{"formula": "CuV₂O₄", "sg": "Fd-3m, no. 227", "xc": "DFT-r2SCAN", "remark": "not the ground state", "density [g cm⁻³]": 5.284, "mean nearest-neighbour distance [angstrom]": 1.978, "length of lattice vector a [angstrom]": 8.324, "average Cu-site bond length (4 nearest neighbors) [angstrom]": 1.975}
{"formula": "AgMgRhH₆", "sg": "F-43m, no. 216", "xc": "DFT-r2SCAN", "density [g cm⁻³]": 5.199, "mean nearest-neighbour distance [angstrom]": 1.809, "length of lattice vector a [angstrom]": 6.754, "average Ag-site bond length (12 nearest neighbors) [angstrom]": 2.388}
{"formula": "La₃ScO₆", "sg": "R-3, no. 148", "xc": "DFT-HSE06", "density [g cm⁻³]": 5.643, "mean nearest-neighbour distance [angstrom]": 2.219, "length of lattice vector a [angstrom]": 9.971, "length of lattice vector c [angstrom]": 11.44, "average distance from La to its 6 nearest neighbors [angstrom]": 2.430}
{"formula": "Ti4ZnInC2", "sg": "P-6m2", "xc": "DFT-r2SCAN", "density [g cm⁻³]": 5.715, "mean nearest-neighbour distance [angstrom]": 2.320, "length of lattice vector a [angstrom]": 3.089, "length of lattice vector c [angstrom]": 13.92, "average Zn-site bond length (12 nearest neighbors) [angstrom]": 2.980}
{"formula": "MgZn₂Ir", "sg": "Fm-3m, no. 225", "xc": "DFT-r2SCAN", "density [g cm⁻³]": 10.01, "mean nearest-neighbour distance [angstrom]": 2.655, "length of lattice vector a [angstrom]": 6.132, "average Zn-site bond length (8 nearest neighbors) [angstrom]": 2.655}
{"formula": "ordered Cd₀.₅Hg₀.₅Se₀.₅Te₀.₅", "sg": "P3m1, no. 156", "xc": "DFT-r2SCAN", "density [g cm⁻³]": 6.681, "mean nearest-neighbour distance [angstrom]": 2.734, "length of lattice vector a [angstrom]": 4.500, "length of lattice vector c [angstrom]": 14.73, "average Hg-site bond length (4 nearest neighbors) [angstrom]": 2.743}
{"formula": "Hf₂Sn₂O", "sg": "P-3m1, no. 164", "xc": "DFT-r2SCAN", "density [g cm⁻³]": 10.05, "mean nearest-neighbour distance [angstrom]": 2.605, "length of lattice vector a [angstrom]": 3.277, "length of lattice vector c [angstrom]": 10.85, "average Sn-site bond length (12 nearest neighbors) [angstrom]": 3.388}
{"formula": "InGaAlBAs₃N", "sg": "P1, no. 1", "xc": "DFT-PBEsol", "density [g cm⁻³]": 5.339, "mean nearest-neighbour distance [angstrom]": 1.969, "length of lattice vector a [angstrom]": 5.283, "lattice parameter b [angstrom]": 5.304, "length of lattice vector c [angstrom]": 6.252, "avg. NN distance (As) [angstrom]": 2.164}
{"formula": "CaZn2Sn", "sg": "Fm-3m", "xc": "DFT-r2SCAN", "density [g cm⁻³]": 5.701, "mean nearest-neighbour distance [angstrom]": 3.014, "length of lattice vector a [angstrom]": 6.961, "average Zn-site bond length (10 nearest neighbors) [angstrom]": 3.108}
{"formula": "IrRh", "sg": "P-6m2, no. 187", "xc": "DFT-r2SCAN", "density [g cm⁻³]": 17.41, "mean nearest-neighbour distance [angstrom]": 2.698, "length of lattice vector a [angstrom]": 2.722, "length of lattice vector c [angstrom]": 4.386, "average Ir-site bond length (12 nearest neighbors) [angstrom]": 2.710}
{"formula": "lanthanum tungsten nitride", "sg": "P2₁/m, no. 11", "xc": "DFT-PBEsol", "density [g cm⁻³]": 7.394, "mean nearest-neighbour distance [angstrom]": 1.977, "length of lattice vector a [angstrom]": 5.770, "lattice parameter b [angstrom]": 3.910, "length of lattice vector c [angstrom]": 7.646, "conventional unit cell angle β [degrees]": 108.3}
{"formula": "ZnHfN₂", "sg": "I-42d, no. 122", "xc": "DFT-r2SCAN", "density [g cm⁻³]": 8.407, "mean nearest-neighbour distance [angstrom]": 2.053, "length of lattice vector a [angstrom]": 4.700, "length of lattice vector c [angstrom]": 9.724, "average Hf-site bond length (4 nearest neighbors) [angstrom]": 2.047}
{"formula": "TiVNi₆", "sg": "Cmmm, no. 65", "xc": "DFT-r2SCAN", "density [g cm⁻³]": 8.399, "mean nearest-neighbour distance [angstrom]": 2.469, "length of lattice vector a [angstrom]": 4.978, "lattice parameter b [angstrom]": 7.187, "length of lattice vector c [angstrom]": 4.985, "average V-site bond length (12 nearest neighbors) [angstrom]": 2.500}
{"formula": "tetra-auricupride (AuCu)", "case": "uniaxial strain ε = -0.8% along [001]", "xc": "DFT-r2SCAN", "density [g cm⁻³]": 14.91, "mean nearest-neighbour distance [angstrom]": 2.704, "shortest bond length from Cu to its first coordination sphere [angstrom]": 2.704, "experiment": "unstrained AuCu (tetra-auricupride, P4/mmm): density 15.03 g/cm³"}
{"formula": "ordered Mg₀.₂Zn₀.₈S₀.₂Se₀.₈", "sg": "I-4m2, no. 119", "xc": "DFT-HSE06", "density [g cm⁻³]": 4.558, "mean nearest-neighbour distance [angstrom]": 2.451, "length of lattice vector a [angstrom]": 4.021, "length of lattice vector c [angstrom]": 28.56, "average Mg-site bond length (4 nearest neighbors) [angstrom]": 2.552}
{"formula": "CaYCuZn", "sg": "F-43m, no. 216", "xc": "DFT-r2SCAN", "density [g cm⁻³]": 4.850, "mean nearest-neighbour distance [angstrom]": 3.061, "length of lattice vector a [angstrom]": 7.069, "average Zn-site bond length (8 nearest neighbors) [angstrom]": 3.061}